CoPt2Al4 (No. 10) by GAM (remark: doubtful: it includes the strain energy of another functional's geometry) → energy of mixing from Pt3Al4 and Co3Al4 in the R-3m structure -22.55 meV/atom
Co5PtAl8 (No. 10) by GAM (remark: doubtful: it includes the strain energy of another functional's geometry) → energy of mixing from Pt3Al4 and Co3Al4 in the R-3m structure -6.516 meV/atom